| Formula | Symmetry | Case | Functional | Lowest ω_opt(Γ) (< 0 if imaginary) [1/cm] |
|---|---|---|---|---|
| ScZn2 | P6/mmm | -2% biaxial strain parallel to (0001) | r²SCAN | 119.0 |
| CaCdSi2N4 | I-4 | - | SevenNet-0 (machine-learned potential) | 121.3 |
| HfTi2Re | Immm | - | MACE-MPA-0 (machine-learned potential) | 110.6 |
| BaCdCu2P2 | P-3m1 | lattice fixed to that of BaMgCu2P2 | PET-OMat-S (machine-learned potential) | 79.26 |
| cubic zinc dioxide | - | +1% biaxial strain parallel to (001) | PET-OMat-S (machine-learned potential) | 116.3 |
| MgHg3RhNi | C2/m | at 4 gigapascals | HSE | 19.56 |
| Ga2Al2P3Sb | P3m1 | - | r²SCAN | 49.68 |
| N2S3O | Cc | at 2 GPa | r²SCAN+D3(BJ) | 73.67 |